Computed values

Task: estimate the r2SCAN+rVV10 result for Pnma Sr$_{3}$GeO (100)/Pm$\bar{3}$m BaZrO$_{3}$ (110).
Answer: work of separation 0.79 J/m², minimum interfacial distance 2.33 Å and potential step due to the interface dipole -0.38 eV

Task: estimate the DFT (r2SCAN) result for a-Al$_{2}$O$_{3}$ with a crystalline W$_{3}$Al metal gate, interfacial oxygen 4.5 nm⁻² (remark: a learned potential made the glass).
Answer: metal work function after separation from the dielectric 4.976 eV and unrelaxed W$_{ad}$ 1.886 J/m²

Q: What does r2SCAN+rVV10 with HSE06 band edges give for Fm$\bar{3}$m AgCl (110)/Ia$\bar{3}$ Y$_{2}$O$_{3}$ (110)?
A: The valence-band edge of AgCl above that of Y$_{2}$O$_{3}$ is 1.52 eV and the conduction-band edge of AgCl above that of Y$_{2}$O$_{3}$ is -1.80 eV.

Q: What does r2SCAN+rVV10 with dielectric-dependent hybrid r2SCAN band edges give for F$\bar{4}$3m ZnSe (110)/P$\bar{4}$m2 AlInAs$_{2}$ (112) [zincblende (110)], fit 2 (remark: not checked against measurements)?
A: The valence-band edge of ZnSe above that of AlInAs$_{2}$ is -0.93 eV and the conduction-band edge of ZnSe above that of AlInAs$_{2}$ is 0.22 eV.

Task: estimate the r2SCAN+rVV10 result for Fm$\bar{3}$m InTe (111)/Pnma MoO$_{3}$ (100).
Answer: minimum interfacial distance 2.45 Å and potential step due to the interface dipole -2.50 eV

Q: What does r2SCAN+rVV10 give for Fd$\bar{3}$m C (100)/I$\bar{4}$2m Zr$_{3}$GeO$_{8}$ (001)?
A: The work of separation is 3.06 J/m², the minimum interfacial distance is 1.39 Å and the potential step due to the interface dipole is 0.87 eV.

Task: estimate the r2SCAN+rVV10 with HSE06 band edges result for the BaSO$_{4}$ (001)–CuPd (110) interface.
Answer: n-type barrier height 4.30 eV

Task: estimate the r2SCAN+rVV10 result for P$\bar{6}$2m Pt$_{2}$Ge (10$\bar{1}$0)/Fm$\bar{3}$m LaSe (100).
Answer: work of separation 2.33 J/m², minimum interfacial distance 2.85 Å and contact potential difference Φ(Pt$_{2}$Ge) − Φ(LaSe) 2.91 eV

Q: What does r2SCAN+rVV10 give for the ThO$_{2}$ (111)–Rh (001) interface (remark: this method failed a lab check: a work of adhesion's change between two substrates)?
A: The work of separation is 1.61 J/m², the work of adhesion (capped at twice the metal surface energy) is 1.61 J/m² and the angle of contact is 118 degrees.

Q: What does DFT (r2SCAN) give for the Si (100)–V$_{3}$Si interface, with Zn segregated at the interface?
A: The interfacial energy σ is 1.14 J/m².

Task: estimate the r2SCAN+rVV10 with HSE06 band edges result for the ZnWO$_{4}$ (010)–Bi (0001) interface.
Answer: n-type barrier height 0.82 eV

Q: What does DFT (r2SCAN) give for a-Si$_{0.8}$Ta$_{0.2}$O$_{2.1}$/4H-SiC (remark: a learned potential made the glass)?
A: The dielectric film density is 3.264 g cm⁻³ and the high-frequency dielectric constant of the insulator is 2.460.

Task: estimate the DFT (r2SCAN) result for the AlN (000$\bar{1}$)–TiGa$_{3}$ interface.
Answer: interfacial energy σ 1.80 J/m²

Q: What does r2SCAN+rVV10 give for Fm$\bar{3}$m Ac (111)/Pmmn TaNi$_{3}$ (010)?
A: The work of separation is 3.57 J/m², the minimum interfacial distance is 2.56 Å and the contact potential difference Φ(Ac) − Φ(TaNi$_{3}$) is -1.61 eV.

Q: What does r2SCAN with HSE06 band edges give for a-Al$_{2}$O$_{3}$ with an Al$_{3}$Re metal gate (remark: a learned potential made the glass; doubtful)?
A: The p-type barrier height is 4.792 eV.

Q: What does DFT (r2SCAN) give for a-SiO$_{2}$/largely crystalline HfO$_{2}$ with a layer of (In,La)O$_{x}$, In:La = 50:50, at 10.9×10¹⁴ cations/cm² (remark: a learned potential made the glass; this method failed its lab check)?
A: The V$_{th}$ shift is -0.712 V, the additional thickness is 3.984 Å and the excess energy per cation over the crystalline oxide is -0.091 eV.

Q: What does HSE06+SOC give for the interface of ZnSe with Zn$_{x}$Mg$_{1-x}$Se (x = 0.6875), coherently strained to (001)-oriented ZnSe?
A: The conduction-band edge of Zn$_{0.6875}$Mg$_{0.3125}$Se above that of ZnSe is 0.035 eV, the valence-band edge of ZnSe above that of Zn$_{0.6875}$Mg$_{0.3125}$Se is 0.233 eV, the calculated band gap of ZnSe is 2.323 eV and the calculated band gap of Zn$_{0.6875}$Mg$_{0.3125}$Se is 2.591 eV.

Q: What does r2SCAN+rVV10 give for R$\bar{3}$c Ga$_{2}$O$_{3}$ (01$\bar{1}$2)/Pnma YScO$_{3}$ (110)?
A: The work of separation is 2.11 J/m², the minimum interfacial distance is 1.86 Å and the potential step due to the interface dipole is 1.34 eV.

Task: estimate the r2SCAN+rVV10 result for P4$_{2}$/mnm IrO$_{2}$ (110)/Pmn2$_{1}$ Cu$_{2}$HgSiS$_{4}$ (110).
Answer: minimum interfacial distance 1.93 Å and potential step due to the interface dipole 1.21 eV

Q: What does a dielectric-dependent hybrid+SOC give for KTa0.5Sb0.5O3/YLuO3 on KTa0.5Sb0.5O3(001)?
A: The valence-band edge of KTa$_{0.5}$Sb$_{0.5}$O$_{3}$ above that of YLuO$_{3}$ is -0.674 eV, the calculated band gap of KTa$_{0.5}$Sb$_{0.5}$O$_{3}$ is 5.050 eV and the calculated band gap of YLuO$_{3}$ is 6.331 eV.

Task: estimate the r2SCAN+rVV10 with HSE06 band edges result for P63/mmc La(0001) on R3c LiNbO3(11-20) (remark: this method failed a lab check: a barrier's change between two metals on one substrate).
Answer: n-type barrier height 0.44 eV and p-type barrier height 4.60 eV

Q: What does r2SCAN+rVV10 with HSE06 band edges give for Cm AlGa$_{3}$N$_{4}$ (010) [wurtzite (11-20)]/Immm RbO (011)?
A: The valence-band edge of AlGa$_{3}$N$_{4}$ above that of RbO is -1.60 eV and the conduction-band edge of AlGa$_{3}$N$_{4}$ above that of RbO is -1.36 eV.

Task: estimate the r2SCAN+rVV10 with HSE06 band edges result for P6/mmm NbB$_{2}$ (10$\bar{1}$1) on top of P$\bar{4}$m2 CdZnTe$_{2}$ (100) [zincblende (110)] (remark: this method failed a lab check: a barrier's change between two metals on one substrate).
Answer: n-type barrier height 0.69 eV and p-type barrier height 0.84 eV

Task: estimate the r2SCAN+rVV10 result for P6$_{3}$/mmc Ti$_{2}$AlN (0001)/C2/c LaNbO$_{4}$ (22$\bar{1}$).
Answer: minimum interfacial distance 1.98 Å and potential step due to the interface dipole 1.34 eV

Task: estimate the HSE06+SOC result for the interface of AlAs$_{0.125}$P$_{0.75}$Sb$_{0.125}$ with Ge$_{1-x}$Sn$_{x}$ (x = 0.0625), coherently strained to (110)-oriented Ge (remark: this method failed a lab check: barrier for electrons).
Answer: conduction-band edge of Ge$_{0.9375}$Sn$_{0.0625}$ above that of AlAs$_{0.125}$P$_{0.75}$Sb$_{0.125}$ 0.121 eV

Task: estimate the r2SCAN with hybrid band edges result for a-Ti$_{0.8}$Y$_{0.2}$O$_{1.9}$/GaN (remark: a learned potential made the glass).
Answer: ΔE$_{v}$ (hole barrier) 0.901 eV

Task: estimate the HSE06+SOC result for the interface of In$_{x}$Ga$_{1-x}$As (x = 0.8125) with In$_{x}$Al$_{1-x}$As (x = 0.9375), coherently strained to (001)-oriented InP.
Answer: conduction-band edge of In$_{0.9375}$Al$_{0.0625}$As above that of In$_{0.8125}$Ga$_{0.1875}$As 0.041 eV, valence-band edge of In$_{0.8125}$Ga$_{0.1875}$As above that of In$_{0.9375}$Al$_{0.0625}$As 0.003 eV, calculated band gap of In$_{0.8125}$Ga$_{0.1875}$As 0.421 eV and calculated band gap of In$_{0.9375}$Al$_{0.0625}$As 0.465 eV

Q: What does DFT (r2SCAN) give for the Si (111)–Lu$_{3}$Si$_{5}$ interface, with O segregated at the interface?
A: The interfacial energy σ is -1.41 J/m².

Q: What does r2SCAN with HSE06 band edges give for the β-Ga$_{2}$O$_{3}$ (010)–TiN interface (remark: this method failed its lab check)?
A: The n-type barrier height is 0.14 eV and the p-type barrier height is 4.05 eV.
Experimentally, TiN on Ga2O3 (β) has a Schottky barrier for electrons of 0.98 eV (3e+17 carriers per cm³, n-type, TiN by ALD at 350 C, ideality factor 1.09, I-V).

Task: estimate the DFT (r2SCAN) result for a-Si$_{0.8}$Ta$_{0.2}$O$_{1.8}$N$_{0.2}$/4H-SiC (remark: a learned potential made the glass).
Answer: dielectric film density 3.296 g cm⁻³ and high-frequency dielectric constant of the insulator 2.526

Task: estimate the r2SCAN+rVV10 result for Mo(110) on Sr2TiO4(001) (K2NiF4 structure) (remark: this method failed a lab check: a work of adhesion's change between two substrates).
Answer: work of separation 1.25 J/m², work of adhesion (capped at twice the metal surface energy) 1.25 J/m² and angle of contact 129 degrees

Q: What does r2SCAN+rVV10 with HSE06 band edges give for the CaTiO$_{3}$ (100)–Pd (001) interface?
A: The n-type barrier height is 0.61 eV.